Calculated properties

Task: estimate the PBEsol + Landauer transport result for F at the Σ5 (210)[001] symmetric tilt grain boundary in bcc Mo (substituting for Mo, 1.13 solute atoms per nm²) (remark: the same calculation in r2SCAN missed its lab check on pure metals' clean boundaries; may not be converged).
Answer: specific resistance added to the clean boundary's -0.081 fΩ m², specific resistance 0.827 fΩ m², mean electron reflection probability 50.9 % and Landauer conductance per area 0.6151 ×10¹⁵ S/m²

Task: estimate the PBEsol + Landauer transport result for interstitial N at the asymmetric 52.2° grain boundary (3 -4 0)/(2 -11 10) (Σ75) in fcc Cu (site ranked 3 of 90 from the most stable by a learned potential, 1.04 solute atoms per nm²) (remark: the same calculation in r2SCAN missed its lab check on pure metals' clean boundaries; may depend on the cell's size; may not be converged).
Answer: specific resistance added to the clean boundary's 0.099 fΩ m², specific resistance 0.294 fΩ m², mean electron reflection probability 25.6 % and Landauer conductance per area 0.8700 ×10¹⁵ S/m²

Q: What does r2SCAN + Landauer transport give for C at the asymmetric 31° grain boundary (-5 -3 4)/(-3 2 1) in θ-CuAl2 (lowest arrangement found, 5.44 solute atoms per nm²) (remark: this method missed its lab check on pure metals' clean boundaries; the solute changed the boundary's structure; a lower structure may exist)?
A: The specific resistance added to the clean boundary's is 0.367 fΩ m², the specific resistance is 1.37 fΩ m², the mean electron reflection probability (incident from the (-5 -3 4) grain) is 57.1 %, the mean electron reflection probability (incident from the (-3 2 1) grain) is 55.7 % and the Landauer conductance per area is 0.4129 ×10¹⁵ S/m².

Q: What does PBEsol + Landauer transport give for Si solute at the Σ7(0001) twist GB in hcp Ru (substituting for Ru, 0.75 solute atoms per nm²) (remark: the same calculation in r2SCAN missed its lab check on pure metals' clean boundaries; may not be converged)?
A: The specific resistance added to the clean boundary's is 0.012 fΩ m², the specific resistance is 0.637 fΩ m², the mean electron reflection probability is 51.6 % and the Landauer conductance per area is 0.8107 ×10¹⁵ S/m².

Task: estimate the LDA + Landauer transport result for Ni solute at the Rh Σ5(210)[001] STGB (fcc) (substituting for Rh, 6.19 solute atoms per nm²) (remark: the same calculation in r2SCAN missed its lab check on pure metals' clean boundaries; the solute changed the boundary's structure; what a magnetic solute adds depends strongly on the functional; the functionals differ on the solute's moment; may not be converged; its magnetic state is unsure).
Answer: specific resistance added to the clean boundary's 0.087 fΩ m², specific resistance 0.404 fΩ m², mean electron reflection probability 48.6 % and Landauer conductance per area 1.205 ×10¹⁵ S/m²

Q: What does PBEsol + Landauer transport give for Ta substituting for Al at the Σ5 (310)[001] symmetric tilt grain boundary in CsCl-type RuAl (1.18 solute atoms per nm²) (remark: the same calculation in r2SCAN missed its lab check on pure metals' clean boundaries; the solute hardly binds there; the solute's site lies off the boundary plane; may not be converged)?
A: The specific resistance added to the clean boundary's is 0.040 fΩ m², the specific resistance is 2.29 fΩ m², the mean electron reflection probability is 75.0 % and the Landauer conductance per area is 0.3279 ×10¹⁵ S/m².

Task: estimate the PBEsol + Landauer transport result for the (101) twin boundary in C54 TiSi2 decorated with O interstitials (2.49 solute atoms per nm², with a the shortest axis and c the longest) (remark: the same calculation in r2SCAN missed its lab check on pure metals' clean boundaries; may not be converged).
Answer: specific resistance added to the clean boundary's 0.363 fΩ m², specific resistance 1.33 fΩ m², mean electron reflection probability 46.2 % and Landauer conductance per area 0.3463 ×10¹⁵ S/m²

Task: estimate the r2SCAN + Landauer transport result for the fcc Ir Σ11 (113)[1-10] symmetric tilt GB with C at the boundary (interstitial, 2.72 solute atoms per nm²) (remark: this method missed its lab check on pure metals' clean boundaries).
Answer: specific resistance added to the clean boundary's 0.062 fΩ m², specific resistance 0.348 fΩ m², mean electron reflection probability 41.5 % and Landauer conductance per area 1.192 ×10¹⁵ S/m²

Task: estimate the PBEsol + Landauer transport result for interstitial O at the (112)[1-10] symmetric tilt grain boundary in C11b MoSi2 (4.89 solute atoms per nm²) (remark: the same calculation in r2SCAN missed its lab check on pure metals' clean boundaries; may not be converged; sensitive to the cell, as the crystal has few channels).
Answer: specific resistance added to the clean boundary's -6.3 fΩ m², specific resistance 7.39 fΩ m², mean electron reflection probability 51.6 % and Landauer conductance per area 0.06989 ×10¹⁵ S/m²

Task: estimate the LAK + Landauer transport result for H occupying an interstitial site at the CsCl-type NiAl Σ5 (310)/[001] symmetric tilt grain boundary (3.86 solute atoms per nm²) (remark: the same calculation in r2SCAN missed its lab check on pure metals' clean boundaries).
Answer: specific resistance added to the clean boundary's 0.124 fΩ m², specific resistance 0.718 fΩ m², mean electron reflection probability 41.8 % and Landauer conductance per area 0.5812 ×10¹⁵ S/m²

Task: estimate the LAK + Landauer transport result for interstitial O at the Σ5 (310)[001] symmetric tilt grain boundary in fluorite CoSi2 (1.12 solute atoms per nm²) (remark: the same calculation in r2SCAN missed its lab check on pure metals' clean boundaries; a lower structure may exist; may not be converged).
Answer: specific resistance added to the clean boundary's -0.050 fΩ m², specific resistance 2.42 fΩ m², mean electron reflection probability 65.6 % and Landauer conductance per area 0.2707 ×10¹⁵ S/m²